When the Pb_Ga defect in scandium silver gallium sulfide ScAg2GaS4 in I-4, no. 82 (on 1 of 5 sublattice sites) is calculated with r2SCAN+rVV10, the net spin magnetization integrated over the cell is 1 μB and the maximum local spin moment is 0.132 μB. We ran r2SCAN+rVV10 on the Cs_Ba defect (6-fold site) in barium molybdenum oxide Ba3MoO6 in P21/c, no. 14 (on 1 of 12 sublattice sites) and found that its net spin magnetization integrated over the cell is 1 μB and its maximum local spin moment is 0.386 μB. When the C_N defect (next to 3 In and 3 Sc) in scandium indium nitride ScInN2 in C2/c, no. 15 (on 1 of 16 sublattice sites) is calculated with r²SCAN (remark: doubtful: the moment doesn't fit the electron count, so bands are partly filled on this k-mesh), the net spin magnetization integrated over the cell is 0.781 μB and the maximum local spin moment is 0.325 μB. We ran r²SCAN on a neutral P vacancy (site 1 of 3) in In3P2As in Pmm2 (24-atom cell) (remark: doubtful: the moment doesn't fit the electron count, so bands are partly filled on this k-mesh) and found that its net spin magnetization integrated over the cell is 0.861 μB and its maximum local spin moment is 0.094 μB.